Computed values

Within PET-MAD-S 1.6 (machine-learned potential), Hf6SnBi2 (#190) is found to have a bulk modulus B of 114 GPa.
Within r²SCAN, PbIn2O4 (Fd-3m) (on the lattice of CaIn2O4) is found to have a bulk modulus B of 173 GPa.
Re2SSeTe2 (#160) was studied in r²SCAN+rVV10, where its bulk modulus B equals 48 GPa.
HfZrTi2Ni2Ru2 (#115) was studied in PBEsol, where its bulk modulus B equals 187 GPa.
Mg3TiRh4 (P4/mmm) was studied in PBEsol, where its bulk modulus B equals 150 GPa.
YGe3 (Cmcm) was studied in PBEsol, where its bulk modulus B equals 83 GPa.
Within SevenNet-0 (machine-learned potential), Hf3Ru4Sb (R-3m) is found to have a bulk modulus B of 197 GPa.
Within r²SCAN, TaPt6Ge (#123) is found to have a bulk modulus B of 239 GPa.
Pd3Ni5 (#123) was studied in EAM (force field), where its bulk modulus B equals 151 GPa.
Within Stillinger-Weber (force field), Hg3Zn3S2Se4 (P3m1) is found to have a bulk modulus B of 65 GPa.
Within SevenNet-0 (machine-learned potential), HfS (P63/mmc) is found to have a bulk modulus B of 146 GPa.
Ta2Nb3Pt (#65) was studied in r²SCAN, where its bulk modulus B equals 208 GPa.
FeAlGe (#131) was studied in r²SCAN, where its bulk modulus B equals 149 GPa.
Within PET-OMat-S (machine-learned potential), Zr2Co2Ag (#71) is found to have a bulk modulus B of 135 GPa.
Within MACE-MPA-0 (machine-learned potential), C15 LaOs2 (#227) is found to have a bulk modulus B of 180 GPa.
Mg4STe3 (R3m) was studied in r²SCAN, where its bulk modulus B equals 41 GPa.
Sc4PtNi2Sn (#166) was studied in PBEsol, where its bulk modulus B equals 115 GPa.
VNiSi (#189) was studied in SevenNet-l3i5 (machine-learned potential) (remark: not the ground state), where its bulk modulus B equals 210 GPa.
Within MACE-MPA-0 (machine-learned potential), AgCu2MnSe4 (P1) is found to have a bulk modulus B of 54 GPa.
Within r²SCAN+rVV10, CaSnI4 (#12) is found to have a bulk modulus B of 14 GPa.
Within PET-OMat-S (machine-learned potential), Nb5MnPt4 (#123) is found to have a bulk modulus B of 213 GPa.
Within HSE06, Mg4La4CdHg3In4 (#215) is found to have a bulk modulus B of 50 GPa.
Np2Rh2Sn (#127) was studied in PBEsol, where its bulk modulus B equals 138 GPa.
Within PET-OMat-S (machine-learned potential), In4NP2Sb (#156) is found to have a bulk modulus B of 54 GPa.
LaVO3 (Imma) was studied in PET-OMat-S (machine-learned potential), where its bulk modulus B equals 168 GPa.
TiMnInC (#186) was studied in SevenNet-0 (machine-learned potential), where its bulk modulus B equals 88 GPa.
1T-niobium(IV) selenide was studied in rev-vdW-DF2, where its bulk modulus B equals 45 GPa. Experimentally, NbSe2 (P63/mmc) has a bulk modulus of 41 GPa.
Within r²SCAN, AuRhS2 (#194) is found to have a bulk modulus B of 116 GPa.
Within PET-OMat-S+D3(BJ) (machine-learned potential), Ca4BiTe2Br (#67) is found to have a bulk modulus B of 38 GPa.
Within r²SCAN, CaLa2PbO6 (#148) is found to have a bulk modulus B of 88 GPa.
SiSb4Se7 (#164) was studied in rVV10, where its bulk modulus B equals 41 GPa.
Within PET-MAD-S 1.6 (machine-learned potential), Al4N2PSb (#38) (remark: doubtful: it relaxed to a cell whose proportions differ from the given one's by over 8%) is found to have a bulk modulus B of 102 GPa.